Simulation summary

BEEF-vdW predicts that Ca$_{2}$Sn$_{3}$Al [Cm] has an E$_{form}$ of -0.4 eV per atom.